Calculated properties

Tl3TeBr (space group C2/m), +1.5% biaxial strain in the (100) plane
functional: HSEsol
computed band gap: 0.88 eV

Ag₄Rh (space group I4/m), uniaxial strain ε = -2.4% along [001]
functional: hybrid DFT (HSE06)
computed band gap: 0.00 eV